Calculated properties

Within rVV10, Bi4Te3S3 (Pmn21) is found to have a lowest zone-center optical phonon frequency (negative if imaginary) of 11.26 1/cm.